DFT results

r2SCAN gives Sn on Zn's site in wurtzite ZnO [P63mc] (charge +2) an on-site force constant of Sn along the softest direction of 24.8 eV/Å², an on-site IFC of Sn (intermediate axis) of 28.9 eV/Å² and an on-site force constant of Sn along the stiffest direction of 28.9 eV/Å². r2SCAN predicts that Sn on Ge's site in diamond-cubic Ge [Fd-3m] (neutral) has a diagonal element of the isotropic on-site force-constant matrix of Sn of 11.7 eV/Å². r2SCAN predicts that a substitutional tin impurity at the gallium site in gallium nitride (q = +1) has an on-site force constant of Sn along the softest direction of 24.4 eV/Å², an on-site IFC of Sn (intermediate axis) of 26.3 eV/Å² and an on-site force constant of Sn along the stiffest direction of 26.3 eV/Å². HSE06 gives rutile tin dioxide [P4<sub>2</sub>/mnm, #136] an on-site force constant of Sn along the softest direction of 20.4 eV/Å², an on-site IFC of Sn (intermediate axis) of 24.5 eV/Å² and an on-site force constant of Sn along the stiffest direction of 33.9 eV/Å². PBEsol gives a substitutional tin impurity at the arsenic site in cubic boron arsenide (q = -1) a diagonal element of the isotropic on-site force-constant matrix of Sn of 18.2 eV/Å². PBEsol predicts that Sn on Zn's site in zinc-blende ZnSe [F-43m] (charge +2) has a diagonal element of the isotropic on-site force-constant matrix of Sn of 11.1 eV/Å². PBEsol gives a substitutional tin impurity at the aluminum site in aluminum nitride (q = -1) an on-site force constant of Sn along the softest direction of 14.0 eV/Å², an on-site IFC of Sn (intermediate axis) of 14.0 eV/Å² and an on-site force constant of Sn along the stiffest direction of 14.2 eV/Å². PBEsol predicts that a substitutional tin impurity at the silicon site in zinc-blende Ge<sub>0.5</sub>Si<sub>0.5</sub> (ordered structure, neutral charge state) has a diagonal element of the isotropic on-site force-constant matrix of Sn of 11.5 eV/Å². PBEsol gives Sn on Zr's site in monoclinic ZrO2 [P21/c] (neutral) an on-site force constant of Sn along the softest direction of 18.2 eV/Å², an on-site IFC of Sn (intermediate axis) of 21.9 eV/Å² and an on-site force constant of Sn along the stiffest direction of 23.0 eV/Å². PBEsol predicts that a substitutional tin impurity at the gallium site in gallium phosphide (q = +1) has a diagonal element of the isotropic on-site force-constant matrix of Sn of 12.2 eV/Å². PBEsol gives a substitutional tin impurity at the boron site in zinc-blende boron phosphide [F-43m, #216] (q = +1) (remark: from a small supercell, whose images affect the defect strongly) a diagonal element of the isotropic on-site force-constant matrix of Sn of 21.6 eV/Å².